LDA run on TiSnO4 (I-4m2), (100) surface, 3.8 Å film finished: surface energy γ = 0.9 J m⁻²